Simulation summary

Na7Ag5Sb4O16 (P2, no. 3) by HSE06 => average nearest-neighbor distance around Ag (CN = 2) 2.198 angstrom, average nearest-neighbor distance around Na (CN = 2) 2.395 angstrom
NbSnS2Se2 (P-3m1), V substituting for Sn, 1 in 4 by optB88-vdW (remark: doubtful: it includes the strain energy of another functional's geometry) => ΔE_sub -1.42 eV
ordered Ge0.9Si0.1 (Cm, no. 8), antimony dopant on a germanium site (SbGe) (site 4 of 9), 1 in 45 by r²SCAN => unit-cell edge length a 13.32 angstrom, unit-cell edge length b 4.015 angstrom, lattice parameter c 9.832 angstrom, mean dopant-site bond length (CN = 4) 2.642 angstrom, atomic volume change ΔΩ/Ω0 1.566 %
La3AlTl3Sn2 (Cm, no. 8) by SevenNet-0 (machine-learned potential) => B0 48 GPa
FeCoGaSi (F-43m, no. 216), (110) surface, 7.9 Å film by r²SCAN (remark: doubtful: the cells may be in different spin or electronic states, so their differences needn't come from the stated change) => average DOS within approximately ±0.2 eV of the Fermi level 0.509 states/eV per atom
Sc4CSe2S (Cmmm, no. 65) by PET-MAD-S 1.6 (machine-learned potential) => S-wave velocity of the polycrystalline material 3.767 km s⁻¹, Debye temperature from elastic constants 473.5 K
Ga3PAsSb (Cmc21) by SevenNet-0 (machine-learned potential) => frequency of the lowest Γ-point optical mode (negative values denote imaginary frequencies) 41.63 cm-1
ScMo5 (Cmmm, no. 65) by PBEsol => average DOS within approximately ±0.2 eV of the Fermi level 0.592 states/eV per atom, Voigt–Reuss–Hill shear modulus 98.79 GPa, Young's modulus E in the Hill approximation 257.8 GPa, VRH Poisson's ratio 0.304, polycrystalline longitudinal elastic wave velocity vl 6.186 km s⁻¹, S-wave velocity of the polycrystalline material 3.280 km s⁻¹
HfPtAl (P-62c, no. 190) by OFR2 => average DOS within approximately ±0.4 eV of the Fermi level 0.393 states/eV per atom
ordered Y2Co2In0.5Ga0.5 (C2, no. 5) by HSE06 (remark: doubtful) => ΔEf -0.37 eV/atom
LaPd4ZnAl2 (R-3m), neutral La-on-Al antisite, 32-atom cell by HSE06 => average DOS within approximately ±0.4 eV of the Fermi level 0.360 states/eV per atom
TiW3 (Fm-3m), (110) surface, 11.1 Å film by PBEsol => electron work function 4.78 eV
Mn2RuSn (F-43m, no. 216), (110) surface, 8.6 Å film by PBEsol (remark: doubtful) => surface energy 1.87 J m-2
ordered Mg0.75Zn0.25Ga (P-1, no. 2), neutral gallium-on-zinc antisite defect (GaZn), 32-atom cell by r²SCAN => average outward displacement of the defect's nearest neighbors 0.074 angstrom, maximum atomic displacement in the host lattice 0.363 angstrom
Sc2S3 (Fddd), (001) surface, 21.8 Å film by r²SCAN => surface energy 0.59 J m-2
ordered PtSe1.6Te0.4 (P-3m1, no. 164), neutral selenium-on-platinum antisite defect (SePt) (site 2 of 3), 45-atom cell, from the pure elements by HSE06+D3(BJ) (remark: doubtful: it includes the strain energy of another functional's geometry) => formation enthalpy 1.93 eV
NbNi4P2 (P42/mnm), (001) surface, 5.3 Å film by r²SCAN => average DOS within approximately ±0.2 eV of the Fermi level 0.825 states/eV per atom
Ca2Ag4ZnAl3 (P-4m2), neutral Ag vacancy (site 3 of 3), 30-atom cell by r²SCAN => average DOS within approximately ±0.4 eV of the Fermi level 0.459 states/eV per atom
Ca2ScAgTe4 (P2/m, no. 10) by r²SCAN => mean atomic volume 29.6 A^3/atom
Be4Si3CN8 (C2) by PET-OMAD-S+D3(BJ) (machine-learned potential) => mean atomic volume 7.7 A^3/atom
Hf3VSe6Te2 (Pm, no. 6) by rVV10 => total magnetic moment per atom 0.11 μB per atom
Mg5PdCu4 (P4/mmm, no. 123), (110) surface, 6.6 Å film by r²SCAN+SOC => computed electronic band gap 0.00 eV
AgHgSI (P212121, no. 19), (010) surface, 7.6 Å film by HSEsol => E_vac − E_CBM 3.73 eV
WMo2VS8 (P3m1) by r²SCAN+D3(BJ) => average DOS within approximately ±0.4 eV of the Fermi level 0.103 states/eV per atom, spin polarization around the Fermi energy -49.54 %, max. atomic spin moment ms 0.947 μ_B